DFT results

## a regular Si-Si bond near the interface of nitrided SiO2 on Si(001), 1.2 Å into the Si from interface 1, total charge 0, reaction: Si-Si + H2 → Si-H + H-Si
RPBE + transition-state theory with a kT/h prefactor results
remark: one path at one site in one model; not checked against measurements
log10 of the zero-point-corrected forward rate per second (at 125 °C): -14.1
log10 of the zero-point-corrected forward rate per second (at 400 °C): -2.8
log10 of the zero-point-corrected reverse rate per second (at 125 °C): 1.0
log10 of the zero-point-corrected reverse rate per second (at 400 °C): 6.1